Calculated properties

According to ωB97M(2)//PBE0-D3(BJ), the gas-phase reaction BH2OH → BHO + H2 (remark: not checked against measurements) has an enthalpy of reaction at 298 K of 41.4 kJ/mol.

At the r2SCAN-D4//ωB97X-D3(BJ) level, the gas-phase ligand exchange MoCl5 + AlH(CH3)2 → MoHCl4 + Al(CH3)2Cl (remark: not checked against measurements) shows a ΔH_rxn at 298 K of -105.9 kJ/mol.

According to ωB97M(2)//PBE0-D3(BJ), the gas-phase reaction ZrCl3(O2CH) → ZrHCl3 + CO2 (remark: not checked against measurements) has an enthalpy of reaction at 298 K of 177.9 kJ/mol.

At the r2SCAN-D4//PBE0-D3(BJ) level, the gas-phase reaction ZnH(NEt2) → ZnH2 + EtN=CHMe (remark: not checked against measurements) shows an enthalpy of reaction at 298 K of 103.4 kJ/mol.